Calculations on a (0 1 0) slab of CaY2O4 in Pnma (atoms: as cut) with r2SCAN yield an ionization energy (IE) calculated with a semilocal XC functional of 4.73 eV and an electron affinity (semilocal DFT) of 0.48 eV.
Calculations on Ca4V2O9 in P21/c with r2SCAN yield an E_f of -3.08 eV/atom.